Computed values

PBE+D3(BJ) run on ordered W0.5Mo0.5Te2 (space group Pm), (001) biaxial strain, ε_∥ = -3%, ε_⊥ = 0 finished: mean distance to the closest neighbouring atom = 2.716 Å, shortest Mo nearest-neighbour distance = 2.683 Å, longest center-to-vertex distance in the Mo coordination polyhedron = 2.794 Å
GGA-PBE run on Mn1 Ni1 P1 (space group P-62m), (0001) biaxial strain, ε_∥ = +1.6%, ε_⊥ = 0 finished: mean distance to the closest neighbouring atom = 2.287 Å, shortest Mn nearest-neighbour distance = 2.363 Å, longest center-to-vertex distance in the Mn coordination polyhedron = 2.704 Å
PBE+D3(BJ) run on Bi3Se4 (space group R-3m), +1.6% uniaxial strain along [11-20], other dimensions held finished: mean distance to the closest neighbouring atom = 2.907 Å, shortest Bi nearest-neighbour distance = 2.858 Å, longest center-to-vertex distance in the Bi coordination polyhedron = 3.163 Å
GGA-PBEsol run on Au1 Na1 Te1 (space group Cmcm), at the lattice parameters of AgAuTe finished: mean distance to the closest neighbouring atom = 2.869 Å, mean distance d_avg of the 6 nearest atoms from the Na site = 3.224 Å
PBE+D3(BJ) run on GaBNSb (space group P-6m2), on the lattice of AlBNSb finished: mean distance to the closest neighbouring atom = 2.008 Å, mean distance d_avg of the 3 nearest atoms from the Ga site = 2.008 Å
PBE+D3(BJ) run on Nb1 S4 Sb1 (space group P-6m2), (0001) biaxial strain, ε_∥ = +2%, ε_⊥ = 0 finished: mean distance to the closest neighbouring atom = 2.582 Å, shortest Nb nearest-neighbour distance = 2.515 Å, longest center-to-vertex distance in the Nb coordination polyhedron = 2.515 Å
GGA-PBEsol run on ordered Ga0.75Al0.25Bi (space group R3m), at the lattice parameters of Ga3AlSb4 finished: mean distance to the closest neighbouring atom = 2.650 Å, mean distance d_avg of the 4 nearest atoms from the Bi site = 2.651 Å
PBE+D3(BJ) run on Ga1 In3 S1 Se3 (space group P3m1), (0001) biaxial strain, ε_∥ = -2.4%, ε_⊥ = 0 finished: mean distance to the closest neighbouring atom = 2.557 Å, shortest S nearest-neighbour distance = 2.519 Å, longest center-to-vertex distance in the S coordination polyhedron = 2.519 Å
GGA-PBEsol run on B4 Cr4 Fe1 Mn1 (space group P4/m), at the lattice parameters of Mo4MnFeB4 finished: mean distance to the closest neighbouring atom = 2.122 Å, mean distance d_avg of the 6 nearest atoms from the Cr site = 2.310 Å
r²SCAN+rVV10 run on As1 B1 (space group P6_3/mmc), (0001) biaxial strain, ε_∥ = +1%, ε_⊥ = 0 finished: mean distance to the closest neighbouring atom = 1.964 Å, shortest B nearest-neighbour distance = 1.964 Å, longest center-to-vertex distance in the B coordination polyhedron = 1.964 Å
r²SCAN run on N3 Nb2 Ta1 (space group P-6m2), at the lattice parameters of Nb2VN3 finished: mean distance to the closest neighbouring atom = 2.176 Å, mean distance d_avg of the 6 nearest atoms from the Ta site = 2.178 Å
GGA-PBE run on In5 N6 Y1 (space group C2/m), at the lattice parameters of YSc5N6 finished: mean distance to the closest neighbouring atom = 2.266 Å, mean distance d_avg of the 6 nearest atoms from the In site = 2.289 Å